Calculations on N2TiZr (P4/mmm) with PW91 yield a N(E) within ~0.2 eV of EF of 0.428 states/eV per atom and a mean Fermi velocity ⟨vF⟩ of 7.100 10⁵ m/s.